Ba$_2$Sr$_2$Se$_3$Te (space group Pmmm, #47), +1% biaxial strain in the (001) plane
functional: SevenNet-0 (machine-learned potential)
average volume per atom: 36.5 Å³ per atom